| Crystal | Symmetry | Theory | Result |
|---|---|---|---|
| ordered ZrAgAl0.25Ga0.75 | Imm2 | r2SCAN | average distance between Ga and its 3 nearest neighbours 2.598 Å |
| ordered Al0.5Ga0.5O | Cc | r2SCAN | average distance between Ga and its 3 nearest neighbours 1.936 Å; average distance between Al and its 3 nearest neighbours 1.777 Å |
| KBaGaO3 | C2/m | HSE06 | average distance between Ga and its 3 nearest neighbours 1.771 Å |